- a-Si$_3$N$_4$ surface bearing 4.3 NH$_2$ groups and 4.3 NH groups per nm², reaction N-H* + MoO2Cl2 → N-MoO2Cl* + HCl at a full inhibitor layer of methanesulfonic acid (bound by MeSO3H + NH2* → CH3SO3* + NH3; 3.4 per nm²), 1.16 nm² supercell: optB88-vdW//r2SCAN+rVV10 (remark: not checked against measurements; its edge-sharing tetrahedra may be unusually reactive; one patch of a glass that a learned potential made; the slab has a lower form) transition-state energy (relative to the separated reactants) 0.98 eV, activation barrier (from the adsorbed state) 1.79 eV, reaction energy (from the separated reactants to the adsorbed products) -0.01 eV, reaction energy (from the separated reactants to the separated products) 0.33 eV